Calculated properties

compound	case	theory	remark	zero-point correction to the reaction energy (from the separated reactants to the product) [eV]
Si(100)-(2×1) passivated with one F per dimer atom (two per dimer)	etch step F(g) → F (on its neighbour Si), with the surface's Si-Si parted (the first reaction of F• near the C-Si back bond of (*Si)2CF2; once the site has reacted with 1 F2; C in place of the reacting Si atom), cell area 1.18 nm²	r²SCAN+rVV10	the path was followed in a higher electronic state	0.05